Simulation summary

We ran r2SCAN meta-GGA on MnPt3O6 [Cmmm] and found that its net magnetic moment μ is 0.00 μ_B/atom. We ran r2SCAN meta-GGA on silver fluoride (Ag2F5) [P-1, No. 2] and found that its net magnetic moment μ is 0.00 μ_B/atom. We ran r2SCAN meta-GGA on cubic SrMoO3 [Pm-3m, No. 221] and found that its net magnetic moment μ is 0.00 μ_B/atom. We ran r2SCAN+rVV10 on 3R-TaSe2 [R3m] and found that its net magnetic moment μ is 0.00 μ_B/atom.